First-principles data

Within harmonic transition-state theory on RPBE//rev-vdW-DF2, the reaction Ru(cymene)(chd)* → Ru(cyclo[CH2CHCHCHCHCH])(cymene)* + H* on Ru(0001) precovered with 5.0 O per nm² (1.59 nm² cell, chd: 1,3-cyclohexadiene, cymene: p-cymene) (remark: may be too fast, as any rise to the separated fragments isn't counted; the reactant is unbound in this method, so this means little) is found to have a log10 of the forward rate constant in s⁻¹ at 200 °C of 2.8, a log10 of the forward rate constant in s⁻¹ at 300 °C of 4.6 and a log10 of the forward rate constant in s⁻¹ at 400 °C of 5.9. Within harmonic transition-state theory on rev-vdW-DF2, the reaction Rh(acac)(cod)* → Rh(cyclo[CH2CH2CHCHCH2CHCHCH])(acac)* + H* on Rh(111) precovered with 15.9 Zn per nm² (1.57 nm² cell, acac: acetylacetonate, cod: 1,5-cyclooctadiene) (remark: this method missed its lab check on clean surfaces' barriers; may be too fast, as any rise to the separated fragments isn't counted) is found to have a log10 of the forward rate constant in s⁻¹ at 200 °C of -1.4, a log10 of the forward rate constant in s⁻¹ at 300 °C of 1.2, a log10 of the forward rate constant in s⁻¹ at 400 °C of 3.1 and a log10 of the reaction probability per gas-surface collision at 300 °C of -9.9. Within harmonic transition-state theory on RPBE//rev-vdW-DF2, the reaction Ir(MeCp)(chd)* → Ir(cyclo[C(CH2)CHCHCHCH])(chd)* + H* on Ir(211) precovered with 7.7 O per nm² (1.82 nm² cell, chd: 1,3-cyclohexadiene) (remark: an adsorbate's ring lies on the surface, and has nearly left its metal; an adsorbed state may be short-lived; may be too fast, as any rise to the separated fragments isn't counted; the reactant is unbound in this method, so this means little) is found to have a log10 of the forward rate constant in s⁻¹ at 200 °C of -3.5, a log10 of the forward rate constant in s⁻¹ at 300 °C of -0.7 and a log10 of the forward rate constant in s⁻¹ at 400 °C of 1.3. the reaction MoCp2Cl2* → Mo(cyclo[CCHCHCHCH])CpCl2* + H* on Mo(110) precovered with 5.7 CH3 per nm² (1.75 nm² cell) was studied in harmonic transition-state theory on optB88-vdW//rev-vdW-DF2 (remark: the same calculation in rev-vdW-DF2 missed its lab check on clean surfaces' barriers; an adsorbed state may be short-lived; may be too fast, as any rise to the separated fragments isn't counted), where its log10 of the forward rate constant in s⁻¹ at 200 °C equals 11.3, its log10 of the forward rate constant in s⁻¹ at 300 °C equals 11.7 and its log10 of the forward rate constant in s⁻¹ at 400 °C equals 11.9.